Crystal, Case, Theory, Remark, Gallium-71 quadrupolar coupling C_Q [MHz], EFG tensor asymmetry
amorphous InGaZnO4 quenched at 270 K/ps, "Ga atom (bonded to 4 O; 3.07 Å from the defect) at an O vacancy holding two H (charge 0; as two H on metals; the missing O was bonded to 1 In, 1 Ga and 2 Zn; nearest metals Ga at 1.8 Å, Zn at 2.0 Å, In at 2.2 Å, Zn at 2.3 Å and In at 3.6 Å)", r²SCAN, "such values missed their lab check; a learned potential made the glass; the sign means little, as η is near 1", 12.9, 0.92